DFT results

wurtzite GaN [P63mc], interstitial Fe, charge +2, spin 2, about Cs symmetry, nucleus: Ga with 4 N at 1.93 to 1.99 Å, 3.91 Å from the atom with the most spin
functional: hybrid DFT (HSE06)
remark: the isotropic part lacks core polarization
principal ⁶⁹Ga hyperfine value (smallest in size): 16.9 MHz
principal ⁶⁹Ga hyperfine value (middle in size): 16.9 MHz
principal ⁶⁹Ga hyperfine value (largest in size): 22.0 MHz